trigonal ordered MgPbS0.5Se1.5 (space group P3m1, No. 156) / HSE06 / calculated bandgap energy: 2.0 eV
RuCuAl4 (space group C2/m) / HSE06 / density of electronic states g(E) within roughly 0.2 eV on either side of the Fermi level: 0.168 states/eV per atom
WTiIr2O8 (space group Cmm2) / PET-OMat-S (machine-learned potential) (remark: without LO-TO splitting) / maximum zone-center phonon frequency (no LO-TO splitting): 785 cm-1
trigonal Na2IrF6 (space group P-31m, No. 162) / r2SCAN / largest on-site spin moment: 0.605 Bohr magnetons
monoclinic Si4C3Ge (space group Pm, No. 6), +3.6% shear strain between [100] and [010] / PBEsol / ⟨d_NN⟩: 1.948 Å / smallest first-neighbour distance of germanium: 2.245 Å / longest Ge bond length in the first coordination shell: 2.282 Å
cubic NaC (space group Fm-3m, No. 225) / LAK / density of electronic states g(E) within roughly 0.2 eV on either side of the Fermi level: 1.111 states/eV per atom / Fermi-surface average of v_F: 3.428 10⁵ m/s
Ge3Si2C (space group Cm) / PET-OMAD-S (machine-learned potential) / G_Hill: 58.87 GPa / Hill Young's modulus E_H: 147.8 GPa / Poisson's ratio (Voigt–Reuss–Hill average): 0.255 / Vickers hardness H_V from an empirical formula: 8.889 GPa / longitudinal wave velocity of the polycrystalline aggregate: 6.273 km s⁻¹ / shear sound speed (polycrystalline): 3.596 km s⁻¹
zinc-blende MgSe (space group F-43m, No. 216), +1.12% shear strain between [001] and [110] / WC / electron band mass: 0.18 m0
orthorhombic CsMg3ZnPAs2 (space group Pmm2, No. 25) / r2SCAN / hole effective mass (harmonic mean over directions): 0.466 m0
orthorhombic TaReTe4 (space group Pmma, No. 51) / r2SCAN+rVV10 / hole effective mass (harmonic mean over directions): 1.128 m0 / highest Gamma-point phonon wavenumber of the calculated cell: 238.4 cm-1 / median ħω of optical transitions: 3.225 eV / total-energy difference E − E(ordered Pmmn): 3.039 meV atom⁻¹
tetragonal ZrHf2N (space group P4/nmm, No. 129) / PET-OMat-S (machine-learned potential) (remark: without LO-TO splitting) / maximum zone-center phonon frequency (no LO-TO splitting): 480 cm-1
orthorhombic Hf2NbAl (space group Cmcm, No. 63) / r2SCAN / density of electronic states g(E) within roughly 0.2 eV on either side of the Fermi level: 0.748 states/eV per atom / G_Hill: 50.92 GPa / Hill Young's modulus E_H: 134.7 GPa / Poisson's ratio (Voigt–Reuss–Hill average): 0.323 / longitudinal wave velocity of the polycrystalline aggregate: 4.353 km s⁻¹ / shear sound speed (polycrystalline): 2.228 km s⁻¹